DFT results

β-gallium(III) oxide, substitutional H on the O site (HO), three-coordinate oxygen site bonded to two tetrahedral gallium atoms, defect charge +1, 1 × 10²⁰ defects per cm³, scattering by free carriers excluded, lattice constants a > c > b / PBEsol (partly with r²SCAN force constants) + T-matrix and Boltzmann transport (remark: the same calculation in r2SCAN missed its lab check on dopants that give free carriers; the defect's scattering is probably a little low) / κL along a at 300 K: 11.7 W/(m K) / lattice thermal conductivity along the b axis at 300 K: 19.1 W/(m K) / κph (⊥ ab, T = 300 K): 15.3 W/(m K)
gas-phase ion-pair formation e⁻ + BMeCl → BCl⁻ + CH3⁺ + e⁻ / r²SCAN-D4//ωB97X-D3(BJ) (remark: not checked against measurements) / thermodynamic threshold (T = 0 K): 12.94 eV
a-InGaZnO4 cooled at a rate of 3 × 10¹² K/s, Ga atom (bonded to 4 O; 3.55 Å from the defect) at an O vacancy holding one H (charge +1; as H on metal; the missing O was bonded to 3 In and 1 Zn; nearest metals Zn at 2.0 Å, In at 2.0 Å, In at 2.7 Å, In at 3.1 Å and Ga at 3.3 Å) / LAK on r²SCAN geometries (remark: such values missed their lab check; a learned potential made the glass) / gallium-71 quadrupolar coupling C_Q: -11.0 MHz
complexation equilibrium [AuBr(H2O)3]²⁺ + Br⁻ ⇌ [AuBr2(H2O)2]⁺ + H2O in water / r²SCAN-D4/SMD//B3LYP-D4 with no outer waters (remark: the same calculation in ωB97M-V/SMD missed its lab check; the method's mean absolute error on like measurements is 8.8 log units) / base-10 logarithm of the binding constant K at 25 °C: 26.6
the reaction Ti(CH3)Cl3* + H* → TiCl3* + CH4* on Si-terminated C54-TiSi2(111) / harmonic transition-state theory on optB88-vdW//rev-vdW-DF2 (remark: the same calculation in rev-vdW-DF2 missed its lab check on barriers) / log10 of the site-normalized forward rate constant in s⁻¹ at unit coverages, 200 °C: 3.7 / log10 of the site-normalized forward rate constant in s⁻¹ at unit coverages, 300 °C: 5.4 / log10 of the site-normalized forward rate constant in s⁻¹ at unit coverages, 400 °C: 6.6 / log₁₀(k_−1/s⁻¹), reverse step, per site with θ = 1 for each reacting adsorbate, T = 300 °C: -2.2
single K atom on freestanding 1H-MoTe2 monolayer with an Te divacancy formed by removing the top and bottom Te atoms of one column / RPBE on r²SCAN+rVV10 geometries (remark: the same calculation in r2SCAN+rVV10 missed its lab check) / adsorption energy at the most stable site, relative to the isolated atom (positive = bound): 1.74 eV / energy relative to an adatom on the pristine sheet at its deepest site: -0.92 eV
amorphous indium-zinc oxide (1:3 In:Zn), O atom (bonded to 1 In and 2 Zn at 1.87 to 2.08 Å), defect-free quenched configuration #4 / HSE06 on r²SCAN geometries (remark: such values missed their lab check; a learned potential made the glass) / ¹⁷O quadrupole coupling constant (C_Q): 3.91 MHz
rutile SnO2 (P42/mnm), Ti on Sn's site, charge 0, atom: Sn with 6 O at 2.05 to 2.09 Å, 3.2 Å from the defect / r²SCAN / ground-state partial charge on tin from Bader analysis: 2.57 e / change in Sn Bader charge relative to the perfect crystal: -0.01 e
amorphous In-Ga-Zn oxide (In:Ga:Zn = 3:1:2), Zn atom (neighbours O at 1.86, 1.91 and 1.97 Å; nearest metal Zn at 2.72 Å; 2.33 Å from the defect) at an O vacancy (charge +2; the missing O was bonded to 1 In, 1 Ga and 2 Zn; nearest metals Zn at 2.0 Å, Zn at 2.3 Å, In at 2.6 Å, Ga at 2.6 Å and In at 3.3 Å) / LAK ΔSCF on r²SCAN geometries (remark: not checked against measurements; a learned potential made the glass; without the cell's charged background, about 0.2 eV higher per unit of positive charge) / zinc 2p core-level binding energy minus its mean value in the film without defects: 0.97 eV
isolated system of one neutral chlorine atom and one neutral zirconium atom, most stable electronic state found within the spin-unrestricted approach / scalar-relativistic r²SCAN / ⟨S**2⟩ at r = 0.25 Å: 0.79 / ⟨S**2⟩ at r = 0.3 Å: 3.75 / ⟨S**2⟩ at r = 0.35 Å: 0.79 / ⟨S**2⟩ at r = 0.4 Å: 0.75 / ⟨S**2⟩ at r = 0.45 Å: 0.75 / ⟨S**2⟩ at r = 0.5 Å: 0.75
Ge(110) surface with H termination, reaction BCl3(g) + H* → BCl2* + HCl(g) (exchange with a surface group; the two bonds swap partners) at a surface Ge atom, surface supercell of 1.36 nm² / ωB97M-V//r²SCAN+rVV10 with a CCSD(T) cluster correction (remark: not checked against measurements) / activation barrier from the adsorbed state: 1.99 eV / transition state energy with respect to the isolated reactants: 1.67 eV / reverse activation barrier measured from the adsorbed final state: 1.19 eV / overall activation energy, largest rise from any state to a later one, with desorption included: 1.99 eV
isolated system of one neutral niobium atom and one neutral barium atom, most stable electronic state found within the spin-unrestricted approach / scalar-relativistic r²SCAN (remark: spin-contaminated, so the true ground state's may differ) / 2M_S at R = 0.6 Å: 1 / 2M_S at R = 2.4 Å: 5 / 2M_S at R = 2.6 Å: 5
near-interface Si dangling-bond defect (two Ge neighbors, one Si neighbor) in HfO2/SiO2/strained Si0.75Ge0.25(001) (lattice-matched in plane to Si), 0.6 Å into the Si0.75Ge0.25 from interface 4, the lower (001) face of Si0.75Ge0.25 against SiO2, total charge 0, reaction: Si• + HF → Si-F + H / HISS (remark: one path at one site in one model; the released atom ends up bonded, not free; not checked against measurements) / ΔEIS vs. DB⁰ + HF(g): -0.07 eV / energy of the final state with respect to the neutral dangling bond plus free HF: -0.02 eV / total-energy change from separated reactants to separated products: 0.46 eV
isolated system of one neutral sulfur atom and one neutral gallium atom, energy: CM frame, scattering: classical, potential: repulsive part, state: lowest found / scalar-relativistic r²SCAN (remark: not checked against measurements) / momentum transfer cross-section σmt at a collision energy of 100 eV: 3.20 Å² / momentum transfer cross-section σmt at a collision energy of 300 eV: 1.88 Å² / momentum transfer cross-section σmt at a collision energy of 1000 eV: 0.981 Å² / momentum transfer cross-section σmt at a collision energy of 3000 eV: 0.464 Å²
one W atom adsorbed on the bare (0001) surface of α-Al2O3 / HSE06+D3(BJ)//r²SCAN+rVV10 (remark: the same calculation in r2SCAN+rVV10 missed its lab check on metal adatoms) / energy change on adsorbing an isolated atom on the surface (negative if bound): -2.203 eV
a 4-layer stack of H-MoTe2 in AbA BcB CaC AbA stacking, sites lettered from the bottom, anions in capitals, doped by two symmetric gates, carriers at 300 K, atoms held fixed / rev-vdW-DF2 with spin-orbit coupling (remark: not checked against measurements) / fraction of the doped electrons in layer 1 from the bottom at n = 0.3×10¹³ cm⁻²: 0.34 / fraction of the doped electrons in layer 2 from the bottom at n = 0.3×10¹³ cm⁻²: 0.41 / fraction of the doped electrons in layer 3 from the bottom at n = 0.3×10¹³ cm⁻²: 0.21 / fraction of the doped electrons in layer 4 from the bottom at n = 0.3×10¹³ cm⁻²: 0.05 / fraction of the doped electrons in layer 1 from the bottom at n = 1×10¹³ cm⁻²: 0.33 / fraction of the doped electrons in layer 2 from the bottom at n = 1×10¹³ cm⁻²: 0.38